Simulation summary

## amorphous Al2O3 with 7.2 OH per nm², carrying the product of O-H* + MoO2Br2 → O-MoO2Br* + HBr, H2 adsorbed, lateral cell area 1.11 nm², under 10 Pa of gas
transition-state theory on HSE06-D3(BJ)//r²SCAN+rVV10 results
remark: not checked against measurements; one patch of a glass that a learned potential made; the slab has a lower form
log10 of the equilibrium fractional coverage by the intact molecule, ignoring reactions (250 °C): -7.6

## bare (110) face of tungsten, MoCl5 adsorbed on a full inhibitor layer of (3-aminopropyl)triethoxysilane (bound by APTES → SiC7H18NO2* + C2H5O*; 1.3 per nm²), less one molecule per cell,, lateral cell area 1.48 nm², under 10 Pa of gas
transition-state theory on r²SCAN+rVV10 results
remark: not checked against measurements; with estimated vibrations
log10 of the equilibrium fractional coverage by the intact molecule, ignoring reactions (400 °C): 0.0

## bare TiN(100) surface, tris(cyclopentadienyl)lanthanum adsorbed, lateral cell area 1.16 nm², under 10 Pa of gas
transition-state theory on optB88-vdW//r²SCAN+rVV10 results
remark: not checked against measurements
log10 of the equilibrium fractional coverage by the intact molecule, ignoring reactions (250 °C): -2.9

## wurtzite CoO(0001) with 5.7 bridging OH per nm² (a model of cobalt's native oxide), carrying the product of Ru(tmm)(CO)3 → C7H5O3Ru* + H* (by C-H scission, and then H2O leaves to the gas, taking the surface's OH with it), H2 adsorbed, 1.40 nm² cell, gas at 10 Pa
transition-state theory on r²SCAN+rVV10 results
remark: not checked against measurements; the precursor's own reaction is doubtful
log10 of the equilibrium fractional coverage by the intact molecule, ignoring reactions (250 °C): -5.9

## bare Ru(0001), bis(acetylacetonato)dicarbonylruthenium adsorbed on a full inhibitor layer of acetylacetone (enol) (bound by Hacac → C5H7O2* + ½ H2; 2.5 per nm²), less one molecule per cell,, 1.57 nm² cell, gas at 10 Pa
transition-state theory on rev-vdW-DF2//r²SCAN+rVV10 results
remark: not checked against measurements; with estimated vibrations
log10 of the equilibrium fractional coverage by the intact molecule, ignoring reactions (250 °C): -2.8

## amorphous HfO2 with 6.7 OH per nm², Hf(NO3)4 adsorbed on a full inhibitor layer of acetic acid (bound by AcOH + OH* → C2H3O2* + H2O; 6.7 per nm²), 1.19 nm² cell, gas at 10 Pa
transition-state theory on r²SCAN+rVV10 results
remark: not checked against measurements; one patch of a glass that a learned potential made; with estimated vibrations
log10 of the equilibrium fractional coverage by the intact molecule, ignoring reactions (250 °C): -0.3

## amorphous InGaZnO4 with 6.9 OH per nm², tricarbonyl(trimethylenemethane)ruthenium adsorbed on a full inhibitor layer of aniline (bound by aniline + OH* → C6H6N* + H2O; 4.3 per nm²), 1.16 nm² cell, gas at 10 Pa
transition-state theory on optB88-vdW//r²SCAN+rVV10 results
remark: not checked against measurements; one patch of a glass that a learned potential made; the slab has a lower form; with estimated vibrations
log10 of the equilibrium fractional coverage by the intact molecule, ignoring reactions (250 °C): -7.4

## bare TaN(100), cubic phase, distorted, trichloro(cyclopentadienyl)hafnium adsorbed, lateral cell area 1.54 nm², under 10 Pa of gas
transition-state theory on r²SCAN+rVV10 results
remark: not checked against measurements; a structure isn't fully relaxed; its electronic state is in doubt; the ideal slab's distortion is peculiar to this cell
log10 of the equilibrium fractional coverage by the intact molecule, ignoring reactions (250 °C): 0.0